Calculated properties

According to hybrid DFT (HSE06), Pt on Mg's site in MgZnSe2 (P-4m2) (an ordered alloy) has a distance from the Pt atom to its nearest neighbour, Se (charge +1) of 2.47 Å, a displacement of the Pt atom from the lattice site (charge +1) of 0.01 Å, a distance from the Pt atom to its nearest neighbour, Se (charge 0) of 2.48 Å, a displacement of the Pt atom from the lattice site (charge 0) of 0.20 Å, a distance from the Pt atom to its nearest neighbour, Se (charge -1) of 2.41 Å and a displacement of the Pt atom from the lattice site (charge -1) of 0.79 Å.